DFT results

4H-SiC (P6_3mc), (P_Si + N_i) complex, 4H polytype, charge +1, spin 1/2, on the quasi-cubic site of Si, about C1 symmetry, nucleus: Si with 4 C at 1.82 to 1.89 Å, 1.82 Å from the atom with the most spin by HSE06 hybrid DFT (remark: the isotropic part lacks core polarization) -> ²⁹Si a_iso 32.0 MHz, ²⁹Si dipolar hyperfine coupling T (A∥ = a_iso + 2T) 1.17 MHz
diamond cubic Si (Fd-3m), Te on Si's site, charge +1, spin 1/2, about Td symmetry, nucleus: Si with 4 Si at 2.36 Å, 5.91 Å from the atom with the most spin, mean of 12 alike by DD-PBE0 on HSE06 geometries (remark: probably depends on the cell's size; sensitive to the k-mesh; rough, as it's sensitive to the k-mesh; the isotropic part lacks core polarization) -> ²⁹Si a_iso -4.75 MHz, ²⁹Si dipolar hyperfine coupling T (A∥ = a_iso + 2T) -0.15 MHz
α-quartz SiO2, (As_Si + V_Si) complex, charge 0, spin 1/2, about C1 symmetry, nucleus: Si with 4 O at 1.60 to 1.61 Å, 4.13 Å from the atom with the most spin by r²SCAN on HSE06 geometries (remark: the isotropic part lacks core polarization) -> ²⁹Si a_iso -0.77 MHz, ²⁹Si dipolar hyperfine coupling T (A∥ = a_iso + 2T) -0.26 MHz
β-Si3N4 (P6_3/m), Ti_i center, charge 0, spin 1, about Ci symmetry, nucleus: Si with 4 N at 1.72 to 1.75 Å, 2.8 Å from the atom with the most spin, mean of 2 alike by r²SCAN on HSE06 geometries (remark: this charge is never the stable one; the isotropic part lacks core polarization) -> ²⁹Si a_iso -1.82 MHz, ²⁹Si dipolar hyperfine coupling T (A∥ = a_iso + 2T) -1.26 MHz